First-principles data

formula	space group	observed	method	remark	result
Na2Mg(CO3)2	R-3	a = 4.96, c = 16.53 Å	HSEsol	-	lattice constant a 4.900 Å; lattice constant c 16.200 Å
trirutile NiTa2O6	-	-	revPBE	of the electrons alone, at long wavelengths	refractive index 2.54; birefringence 0.0794